Calculated properties

WC run on Li2LuYSe4 (space group #10) finished: calculated direct band gap = 1.406 eV
HSE06+BSE run on ordered SrS0.5Se0.5 (space group #123) finished: n at 589 nm including e–h interaction = 2.466